Calculated properties

B substituting for Si at the Σ9 (221)[1-10] symmetric tilt grain boundary in diamond-cubic Si, solute on the Si sublattice 1.6 Å from the boundary plane, charge state -1, coverage one atom per 1.33 nm²; r²SCAN (remark: not checked against measurements; no finite-size charge correction); E_seg vs. substitutional solute in bulk Si (E_seg < 0: segregation favored): -0.17 eV